Q: What does DFT (LDA) give for a perovskite superlattice with SrTiO3 and SrZrO3 layered parallel to the (111) plane (3 and 1 cation planes in turn, stress-free, space group P-1) (remark: not checked against measurements)?
A: The calculated VBM–CBM gap is 2.32 eV.

Task: estimate the HSE06 on r2SCAN+rVV10 geometries result for tetragonal (P42/nmc) Hf0.5Zr0.5O2 with Dy on 12.5% of the cation sites and compensating vacancies on 3.12% of the O sites (stress-free, one quasi-random Hf14Zr14Dy4O62 cell) (remark: not checked against measurements; the tetragonal cell is distorted, and is tetragonal only on average; nearer to cubic than to tetragonal; 4f levels left out).
Answer: calculated VBM–CBM gap (counting any defect levels) 5.59 eV